With DFT (r2SCAN), we obtain for W2B (I4/mcm) a γ (most stable face and termination, B-rich limit) of 2.58 J m⁻² and a work function Φ for the most stable facet and termination at the B-rich limit of 4.97 eV.